Within r²SCAN-D4/SMD//B3LYP-D4, hydrolytic Ge–Si cleavage facilitated by aqueous F⁻ in a GeH₂(SiH₃)-SiH₃ cluster representing SiGe (3 further explicit waters, etchant at 1 mol/L, direct path with no adduct) (remark: this method missed its lab check; in ωB97M-V/SMD it lies below a neighboring minimum, so is no barrier from that side) is found to have a Gibbs energy ΔG at 25 °C of transition state 2 (2 hydrogen transfers) referenced to infinitely separated reactants of 152.2 kJ/mol.
Within ωB97M-V/SMD//B3LYP-D4, hydrolytic cleavage of the silicon–carbon bond of the low-k organosilicate model compound Si(OSiH₃)(OH)₂-CH₃ by H₃O⁺ in aqueous acid (3 further explicit waters, etchant at 1 mol/L, dissociative path) (remark: this method missed its lab check; no saddle was found, so a constrained structure stands in for it; in ωB97M-V/SMD it lies below a neighboring minimum, so is no barrier from that side; probably too high, as the hydronium must stay beside the bond) is found to have a Gibbs free energy of TS2 (Si–O bond formation with H transfer) relative to the separated reactants at 25 °C of 155.6 kJ/mol.
the aqueous cleavage of the Si-Si bond of Si(SiH3)2(OH)-SiH3 (a cluster model of silicon) by HF2⁻ (1 further explicit water, etchant at 1 mol/L, associative path) was studied in LC-ωPBE-D3(BJ)/SMD//B3LYP-D4 (remark: this method missed its lab check; no saddle was found, so a constrained structure stands in for it; with so few waters the separated reactants lie too high, so the etchant seems too reactive), where its ΔG‡ of TS2 (Si–Si scission, 25 °C) measured from the separated reactants equals 98.9 kJ/mol.
the attack of HF(aq) that breaks the Si–N bond of Si(NH₂)₃-NHSiH₃ (a cluster representing silicon nitride) (3 further explicit waters, etchant at 1 mol/L, associative path) was studied in ωB97M-V/SMD//B3LYP-D4 (remark: this method missed its lab check; in ωB97M-V/SMD it lies below a neighboring minimum, so is no barrier from that side), where its free energy of the hydrogen-transfer transition state TS2 with respect to the isolated reactants at 25 °C equals 4.6 kJ/mol and its fourth transition-state free energy with respect to infinitely separated reactants (silicon–nitrogen bond cleavage, 25 °C) equals -8.0 kJ/mol.